Calculated properties

Calculations on Ni7Na2O14 (P-1) with r2SCANh yield a calculated direct band gap of 1.53 eV, a crystal density of 4.28 g/cc and a ΔE vs. competing phases of 50 meV per atom.
Calculations on TbAgRb2Cl6 (Fm-3m) with HSE06 (remark: 4f levels left out) yield a calculated direct band gap of 5.58 eV and a calculated band gap with SOC of 5.02 eV.
Calculations on YSI (Pmmn) with HSE06 yield a calculated direct band gap of 3.50 eV.
Calculations on Ba3SeO6 (R-3) with r2SCANh yield a calculated direct band gap of 4.56 eV, a calculated band gap with SOC of 4.56 eV, a crystal density of 6.21 g/cc and a ΔE vs. competing phases of 6 meV per atom.